First-principles data

At the DFT-r2SCAN level, RbInSn2 (space group P212121) shows a formation energy from the elements of -0.2 eV atom⁻¹.

At the r²SCANh level, Sr3SnTeS7 (space group P63) shows a formation energy from the elements of -1.4 eV atom⁻¹.

According to DFT-HSE06, CsMnTe2 (space group I-4m2) has a theoretical E_gap of 0.0 eV.

According to DFT-r2SCAN, Ni3TeO6 (space group R3) has a theoretical density of 6.42 g cm⁻³, an energy above the lowest-energy combination of other phases of -36 meV/atom and a cohesive energy per atom of 4.50 eV atom⁻¹.